Computed values

KLiMn2As2 (P4/nmm) by r2SCAN → formation enthalpy -0.70 eV/atom